Computed values

MgGa2SiN4 (space group I-42m)
functional: mBJ
electron effective mass: 0.31 m₀